Calculated properties

When monoclinic AgNa4O8Pd3 [C2/m, #12] is calculated with r2SCAN meta-GGA, the hole mass along the b-axis is 1.4 mₑ and the mh* (28° from c*) is 2.8 mₑ.

When rhombohedral Ag4LaMg2Sc [R-3m, #166] is calculated with r2SCAN meta-GGA, the calculated energy band gap is 0.00 eV.